First-principles data

W₃SSe₅ in P3m1 was studied in GFN1-xTB (tight binding), where its density of states within about 0.2 eV of the Fermi energy equals 0.263 states/eV per atom, its Voigt–Reuss–Hill shear modulus equals 41.80 GPa, its isotropic Young's modulus in the Voigt–Reuss–Hill (VRH) scheme equals 102.9 GPa, its single-crystal elastic constant C11 equals 179.4 GPa, its single-crystal elastic constant C12 equals 10.70 GPa and its single-crystal elastic constant C13 equals 37.82 GPa.